Calculated properties

Calculations on Sn_Ga with added H near the a-Al<sub>2</sub>O<sub>3</sub>/a-InGaZnO<sub>4</sub> interface (0.6 Å from interface 1 on the amorphous InGaZnO<sub>4</sub> side) with HSE (remark: one site in one model) yield a net spin moment (charge state 0) of 0.00 μB.
Calculations on an O vacancy with added N near the interface of amorphous SiO2 on amorphous InGaZnO4 (model 2) (6.6 Å into the amorphous InGaZnO4 from interface 1) with HSE (remark: one site in one model) yield a net spin moment (charge state +4) of 1 μB, a length of the N atom's shortest bond, to O (charge state +4) of 1.314 Å, an intrinsic atomic orbital (IAO) charge of the N atom (charge state +4) of 0.08 e and a largest Hirshfeld spin of one atom, on N (charge state +4) of 0.61 μB.
Calculations on H_i near the SiO<sub>2</sub>/Si(001) interface in model 2 (depth of 5.3 Å in amorphous SiO<sub>2</sub> from interface 1, 1 O neighbor(s) in charge state +1, 1 Si neighbor(s) in charge state -1) with HSE (remark: one site in one model) yield a net spin moment (charge state +1) of 0.00 μB, a length of the H atom's shortest bond, to O (charge state +1) of 0.977 Å and an intrinsic atomic orbital (IAO) charge of the H atom (charge state +1) of 0.45 e.
With HSE, we obtain for F on Te's site in free-standing monolayer 2H-WTe2 (remark: such sites, shapes and spins missed their lab check) a net spin moment (charge -1) of 0.0 μB, a distance from the F atom to its nearest neighbour, W (charge -1) of 2.21 Å, a Bader charge of the F atom (charge -1) of -0.77 e, a net spin moment (charge -2) of 1 μB, a distance from the F atom to its nearest neighbour, W (charge -2) of 2.15 Å and a Bader charge of the F atom (charge -2) of -0.76 e.
Calculations on a Si dangling bond (backed by one Ge, one O and one Si) with As in place of the Si near the interface of HfO2/SiO2 on Si0.75Ge0.25(001) strained to Si (0.6 Å beneath interface 1 in Si<sub>0.75</sub>Ge<sub>0.25</sub>, upper (001) Si<sub>0.75</sub>Ge<sub>0.25</sub>–SiO<sub>2</sub> interface) with HSE (remark: one site in one model) yield a net spin moment (charge state 0) of 0.00 μB, a length of the As atom's shortest bond, to O (charge state 0) of 1.828 Å and an intrinsic atomic orbital (IAO) charge of the As atom (charge state 0) of 0.40 e.
Calculations on V_W–V_Se divacancy in free-standing monolayer 2H-WSe<sub>2</sub> with HSE (remark: such sites, shapes and spins missed their lab check) yield a net spin moment (charge +1) of 1 μB, a net spin moment (charge 0) of 0.0 μB, a net spin moment (charge -1) of 1 μB and a net spin moment (charge -2) of 0.0 μB.
With HSE, we obtain for an adatom of Co on free-standing monolayer 2H-MoSe2 (remark: such sites, shapes and spins missed their lab check) a net spin moment (charge +1) of 2 μB, a distance from the Co atom to its nearest neighbour, Se (charge +1) of 2.38 Å, a height of the Co atom above the sheet's outer atomic plane (charge +1) of 1.33 Å, a Bader charge of the Co atom (charge +1) of 0.59 e, a distance from the Co atom to its nearest neighbour, Se (charge 0) of 2.39 Å and a height of the Co atom above the sheet's outer atomic plane (charge 0) of 1.39 Å.
Calculations on an N vacancy with added 2 H near the interface of SiO2 on GaN(1-100) (at a depth of 0.5 Å in the GaN from interface 1) with HSE (remark: one site in one model; the passivant doesn't stay bonded at the defect) yield a net spin moment (charge state +2) of 1 μB and a largest Hirshfeld spin of one atom, on Ga (charge state +2) of 0.38 μB.